DFT results

Ga<sub>2</sub>O<sub>3</sub> in the amorphous state, Ga atom (bonded to 4 O; 2.29 Å from the defect) at interstitial H (charge +1; as a hydroxyl; nearest metals Ga at 2.3 Å, Ga at 2.4 Å, Ga at 2.4 Å, Ga at 2.5 Å and Ga at 2.9 Å)
functional: DFT-r2SCAN
remark: not checked against measurements; a learned potential made the glass; without the cell's charged background, about 0.2 eV higher per unit of positive charge; with the core hole its sign may differ
Ga 1s binding energy shift without final-state effects, relative to the Ga average in the defect-free film: 0.49 eV
initial-state Ga 1s core-level shift (CLS) from the same atom's binding energy in the pristine structure: 0.33 eV